First-principles data

- oxygen-deficient ZrO2 in the antipolar Pbca phase, with 1.56% of oxygen sites empty and no charge compensation, in its most stable orientation for a coherent match to the (001) plane of the polar polymorph under +2% biaxial strain, Zr32O63 supercell: r2SCAN+rVV10 effective coordination number of Zr 6.7, mean bond length of Zr 2.162 Å, effective coordination number of O 3.4, mean bond length of O 2.159 Å
- perovskite (BaZrO3)_8 cell with 1 O missing and Ga occupying 2 of the Zr positions, putative ground state (lowest found), stress-free, Amm2: r2SCAN+rVV10 (remark: not checked against measurements; its symmetry isn't settled) effective coordination number of Zr 5.9, largest displacement of Zr from its ideal site 0.02 Å, mean bond length of Ga 1.967 Å, shortest bond of Ga 1.874 Å, effective coordination number of Ga 4.9, largest displacement of Ga from its ideal site 0.22 Å
- oxygen-deficient ZrO2 in the antipolar Pbca phase, with 3.12% of oxygen sites empty and no charge compensation, in its most stable orientation for a coherent match to the (001) plane of the polar polymorph under +2% biaxial strain, Zr32O62 supercell: r2SCAN+rVV10 effective coordination number of Zr 6.5, mean bond length of Zr 2.160 Å, effective coordination number of O 3.4, mean bond length of O 2.158 Å